DFT results

a-InGaZnO₄ model prepared by cooling at 3 K/ps, Ga atom (bonded to 5 O; 3.65 Å from the defect) at interstitial H (charge +1; as a hydroxyl; nearest metals Zn at 2.4 Å, In at 2.6 Å, In at 2.7 Å, In at 2.8 Å and In at 2.8 Å) by r²SCAN (remark: not checked against measurements; a learned potential made the glass; without the cell's charged background, about 0.2 eV higher per unit of positive charge; with the core hole its sign may differ) -> initial-state Ga 1s core-level shift (CLS) from the mean Ga binding energy in the defect-free film 0.03 eV, initial-state contribution to the Ga 1s binding energy shift, referenced to the same atom with no defect present 0.01 eV
otherwise clean Ge(001)-(2×1) with all first-layer atoms being Si, reaction Cl* + H* → HCl(g) (recombinative desorption) at the two atoms of one dimer (Si-Cl and Si-H), 2.56 nm² cell by RPBE//r2SCAN+rVV10 (remark: not checked against measurements) -> reaction energy to the separated products 2.32 eV, ΔE_r to the adsorbed product state, prior to desorption 2.30 eV, E_des of the gaseous product 0.02 eV
gadolinium-doped wurtzite GaN (41.7% of cation sites), stress-free, one quasi-random Ga28Gd20N48 cell, uniform polarization reversal through the layered hexagonal structure by r²SCAN -> c-axis spontaneous polarization, half the polarization change on switching 101.8 μC/cm²
amorphous In-Ga-Zn-O (In:Ga:Zn = 4:2:3), In atom (bonded to 6 O; 3.04 Å from the defect) at interstitial H (charge +1; as a hydroxyl; nearest metals Zn at 2.3 Å, In at 2.4 Å, Ga at 2.5 Å, Zn at 2.7 Å and In at 3.0 Å) by HSE06 on r2SCAN geometries (remark: such values missed their lab check, which had only other elements; a learned potential made the glass; includes a lasting rearrangement of the glass) -> nuclear quadrupole interaction constant C_Q(¹¹⁵In) -222 MHz
amorphous In-Ga-Zn-O (In:Ga:Zn = 2:1:1), O atom (of a hydroxyl; neighbours Ga at 1.98 Å (which has 5 O), In at 2.32 Å (5 O), In at 2.34 Å (5 O); H at 0.986 Å; 0.99 Å from the defect) at interstitial H (charge +1; as a hydroxyl; nearest metals Ga at 2.4 Å, In at 2.7 Å, In at 2.8 Å, Ga at 2.9 Å and Zn at 3.0 Å) by HSE06 ΔSCF on r2SCAN geometries (remark: a learned potential made the glass; without the cell's charged background, about 0.2 eV higher per unit of positive charge) -> core-electron binding energy shift ΔCEBE of O 1s from the O mean in the defect-free film 1.43 eV
Si₂O≡Si• defect at the SiO₂/Si₀.₇₅Ge₀.₂₅(001) interface, Si₀.₇₅Ge₀.₂₅ pseudomorphic to Si, 0.7 Å into the Si0.75Ge0.25 from interface 2, total charge 0, reaction: Si• + HF → Si-F + H by r²SCAN (remark: one path at one site in one model; the released atom ends up bonded, not free; only H's modes are counted, with one too many at the saddle; not checked against measurements) -> forward-barrier shift from zero-point motion with hydrogen -0.157 eV, ZPE(TS) − ZPE(initial state), D isotope -0.111 eV, change in reverse barrier height due to zero-point energy, H case -0.044 eV, zero-point contribution to the barrier of the back reaction with deuterium -0.031 eV, zero-point energy correction to the reaction energy, with hydrogen -0.113 eV, zero-point energy correction to the reaction energy, with deuterium -0.080 eV
rupture of the Si–N linkage upon OH⁻ attack on Si(OH)₃–N(SiH₃)₂ (a molecular model of silicon nitride) in aqueous media, 3 further explicit waters, etchant at 1 mol/L, associative path by LC-ωPBE-D3(BJ)/SMD//B3LYP-D4 (remark: this method missed its lab check; ωB97M-V's Si-N barriers are far below those from measured etch rates) -> maximum Gibbs energy rise from the reactants or any minimum to a later transition state at 25 °C 78.5 kJ mol⁻¹, log₁₀(k_TST/s⁻¹) per bond (25 °C, [etchant] = 1 M) -1.0
reaction Al(C₂H₅)₂* + TiI₄* → Al(C₂H₅)₂I* + TiI₃* on the Al-terminated Al₃Ti(110) surface by rev-vdW-DF2 (remark: the saddle is only one stage's, and another may be higher; DFT didn't follow the whole path) -> Ti-I bond length in the transition state (breaking bond) 3.96 Å, Al-I separation at the saddle point for the nascent bond 2.94 Å, magnitude of the imaginary vibrational wavenumber at the saddle point, slab kept rigid 14 1/cm, net adsorbate charge at the transition state from Bader analysis -1.39 e, zero-point vibrational energy correction to the forward reaction barrier -0.01 eV
bare W(110), reaction [C2H3O2]* + MoCl5 → Cl* + [C2H3O2]MoCl4* at a full inhibitor layer of acetic acid (bound by AcOH → C2H3O2* + ½ H2; 7.4 per nm²), 1.48 nm² cell by optB88-vdW//r2SCAN+rVV10 (remark: not checked against measurements; the adsorbed precursor is ionized, so this holds only at about one per cell) -> reaction barrier from the adsorbed state 2.94 eV
dissociative ionization of gaseous AsF₅ into AsF₄ + F⁺ + 2 e⁻ by electron impact by ωB97M-V//ωB97X-D3(BJ) (remark: not checked against measurements) -> minimum energy thermochemically required for the reaction at 0 K 21.63 eV
bulk Si (Fd-3m) containing Al_Si defects at a site fraction of 1.56% (7.7×10²⁰ cm⁻³), periodic array of neutral dopants, at the undoped r2SCAN lattice, no spin-orbit coupling by LAK on r2SCAN geometries (remark: the same calculation in HSE06 missed its lab check) -> calculated E_g(charged) − E_g(neutral) for the undoped host with as many holes in jellium 0.016 eV, optical effective mass for the same hole doping modelled by a uniform neutralising background instead of dopants 0.382 m_0, unscreened plasma frequency ħω_p (undoped host, same hole density, compensating jellium) 1.67 eV
unsupported (001) nanosheet comprising 6 cationic layers of t-HfO₂ (P42/nmc), indexed on a 3.6 × 3.6 × 5.2 Å cell, with 1 H2O taken up on each face per 25 Å² cell by r2SCAN+rVV10 (remark: not checked against measurements; the film left that phase as it relaxed, and what it became depends on the search; rough) -> triplet energy relative to the singlet 5.2 eV